Simulation summary

NaAlSe2 (No. 12) / DFT (PBEsol) / lowest zone-centre optic mode frequency (negative when imaginary): 33.95 cm^-1